First-principles data

| Formula | Space group | Method | Total magnetic moment per atom [μB/atom] |
|---|---|---|---|
| rhombohedral O3 Sn1 Zr1 | R-3, #148 | MS2 | 0.0 |